| Crystal | Symmetry | System | Functional | Result |
|---|---|---|---|---|
| SeSi | Cmc2_1 | - | r²SCAN+rVV10 | density 3.64 g/cm³; energy above competing phases 47 meV/atom; cohesive energy 4.09 eV/atom |
| InPd2Ti | Fm-3m | neutral V_Pd | r²SCAN with the RPA's correction | energy of a vacancy of Pd with the RPA's correction 1.74 eV |
| BaO27Sr26 | Fm-3m | - | r²SCAN0 | volume 17 Å³ per atom |
| CGa2Ti6 | P4/mmm | - | DFT (r2SCAN) | formation energy -0.5 eV per atom |
| Ca3Cu12Sn16VO48 | Fmm2 | - | hybrid DFT (HSE06) | calculated band gap 1.7 eV |
| Cu2SiTe3 | Cc | - | DFT (r2SCAN) | electronic permittivity by r2SCAN 14.43 |
| Ge3RhV12 | Fm-3 | - | DFT (r2SCAN) | calculated band gap 0.0 eV |
| Gd3N2Se | P-3m1 | - | DFT (r2SCAN) | bulk modulus 123 GPa |
| N6TaTi5 | C2/m | single sulfur impurity atom | DFT (r2SCAN) | heat of solution of S on N's site 0.75 eV; heat of solution of S on N's site at saturation 2.64 eV; change of volume by one atom of S on N's site 11.3 Å³ |
| Sb31Si16SnZn16(40-1) slab | C2 | - | DFT (r2SCAN) | surface energy 0.7 J/m² |
| La3Ge5 | Fdd2 | - | r²SCAN, for its lowest face | surface energy 0.79 J/m²; work function 3.34 eV |
| Ag2Al2S3Se | C2 | P_S | the study of a defect (r²SCAN, against HSE06's band edges) | defect's formation energy in mid-gap, under the growth that favours it 1.06 eV |
| CuO3Ta | C2/m | - | DFT (PBEsol) | bulk modulus 53 GPa |
| B4CaS7(010) slab | Pmn2_1 | - | DFT (r2SCAN) | surface energy 0.4 J/m² |
| AlFe5Si4 | P4/mmm | N_i | DFT (r2SCAN) | binding energy of one added N atom -1.01 eV; volume that one added N atom takes up 7.8 Å³; change of the cell's net moment with one N atom added 0.00 μB |
| S2Sc2Te | Immm | - | hybrid DFT (HSE06) | magnetic moment 0.0 μB per atom |